Compound	Case	Functional	Remark	Result
amorphous SiO2 with 4.1 OH per nm², carrying the product of O-H* + RuCpEt(CO)2 → O-Ru(C5H5)(CO)2* + C2H6	reaction Ru(C5H5)(CO)2* + H2 → RuH(CO)2* + CpH, 1.45 nm² surface unit cell	r2SCAN+rVV10	not checked against measurements; one patch of a glass that a learned potential made; the precursor's own reaction is doubtful; the slab has a lower form	activation barrier from the adsorbed state 1.91 eV; ΔE_TS (vs. separated reactants) 1.81 eV; ΔE_r for non-interacting reactants going to non-interacting products 1.30 eV
Si(111) with a full layer of H, one on each top Si atom	etch step (*Si)3SiH + H2O(g) → (*Si)2SiH(OH) + *SiH (H2O breaking the Si-Si back bond), surface unit cell of 1.15 nm²	rev-vdW-DF2//r2SCAN+rVV10	r2SCAN+rVV10 missed its lab check on barriers	activation energy from the adsorbed state 1.73 eV; apparent activation barrier relative to the separated reactants 1.63 eV; reverse barrier 1.49 eV; overall barrier (largest rise from any state to a later one) 1.73 eV